GaInTe2S (Cm) | rVV10 | E_form: -0.35 eV/atom
Al2IrRu2Ti (Cmmm) | PBEsol | E_form: -0.84 eV/atom
AuNiHf2 (P4mm) | PBEsol | E_form: -0.43 eV/atom
ordered InP0.25As0.25Sb0.5 (R3m) | r²SCAN+rVV10+SOC | E_form: -0.24 eV/atom